{"compound": "La8As3PS4", "space_group": "R-3m", "method": "r2SCAN+rVV10", "ρλ along the worst axis [×10⁻¹⁶ Ω m²]": 22.9}
{"compound": "ZnSiP", "space_group": "Cm", "method": "r2SCAN+rVV10", "ρλ along the worst axis [×10⁻¹⁶ Ω m²]": 674}
{"compound": "Ga₃IrCo₂Hf₃", "space_group": "P-62m", "method": "r²SCAN", "ρλ along the worst axis [×10⁻¹⁶ Ω m²]": 24.1, "transport spin polarisation [%]": 12}
{"compound": "Sn₄InV", "space_group": "P4/mcc", "method": "r²SCAN", "ρλ along the worst axis [×10⁻¹⁶ Ω m²]": 30.2}
{"compound": "Mn3TeS8", "space_group": "R-3m", "method": "r2SCAN+rVV10", "ρλ along the worst axis [×10⁻¹⁶ Ω m²]": 83.8, "transport spin polarisation [%]": 100}
{"compound": "Au₃Ba₈N", "space_group": "C222", "method": "r²SCAN", "ρλ along the worst axis [×10⁻¹⁶ Ω m²]": 108}
{"compound": "Zn₈IrNi₂", "space_group": "C2/m", "method": "r²SCAN", "ρλ along the worst axis [×10⁻¹⁶ Ω m²]": 16.7}
{"compound": "La3Ag2Ga3", "space_group": "Cmcm", "method": "r²SCAN", "ρλ along the worst axis [×10⁻¹⁶ Ω m²]": 32.1}
{"compound": "Fe₅VSi₄", "space_group": "P4/mmm", "method": "r²SCAN", "ρλ along the worst axis [×10⁻¹⁶ Ω m²]": 47.9, "transport spin polarisation [%]": 24}
{"compound": "Mg2Rh2In3", "space_group": "C2/m", "method": "r²SCAN", "ρλ along the worst axis [×10⁻¹⁶ Ω m²]": 26.8}
{"compound": "Rh₅Ti₂Ge", "space_group": "Pbam", "method": "r²SCAN", "ρλ along the worst axis [×10⁻¹⁶ Ω m²]": 40.3}
{"compound": "Zr₃MgSc₆", "space_group": "P2₁/m", "method": "r²SCAN", "ρλ along the worst axis [×10⁻¹⁶ Ω m²]": 65.1, "transport spin polarisation [%]": -1}